DFT results

## sulfur (P3121, trigonal), at 1.5 GPa
r2SCAN+rVV10+SOC results
lowest Γ-point phonon frequency excluding acoustic modes (imaginary reported as negative): 154.1 cm⁻¹